Formula, Space group, Method, Result
zirconium oxide, Pnma, r²SCAN, Zr root mean square displacement (1D RMSD) at 0 K 0.032 Å; O root mean square displacement (1D RMSD) at 0 K 0.053 Å
NaSr3Gd(PO4)3F, P-3, r²SCAN, Na root mean square displacement (1D RMSD) at 0 K 0.069 Å; Sr root mean square displacement (1D RMSD) at 0 K 0.041 Å; Gd root mean square displacement (1D RMSD) at 0 K 0.031 Å; P root mean square displacement (1D RMSD) at 0 K 0.040 Å; O root mean square displacement (1D RMSD) at 0 K 0.060 Å; F root mean square displacement (1D RMSD) at 0 K 0.071 Å
Ca3Cu2Zn2As4, P-3m1, r²SCAN, Ca root mean square displacement (1D RMSD) at 0 K 0.052 Å; Cu root mean square displacement (1D RMSD) at 0 K 0.047 Å; Zn root mean square displacement (1D RMSD) at 0 K 0.048 Å; As root mean square displacement (1D RMSD) at 0 K 0.042 Å
SrVSeO6, P-31c, r²SCAN, Sr root mean square displacement (1D RMSD) at 0 K 0.042 Å; V root mean square displacement (1D RMSD) at 0 K 0.040 Å; Se root mean square displacement (1D RMSD) at 0 K 0.035 Å; O root mean square displacement (1D RMSD) at 0 K 0.057 Å